Q: What does r2SCAN meta-GGA give for a nanosheet of Hf₂TiSe₆?
A: The ionization potential is 5.74 eV.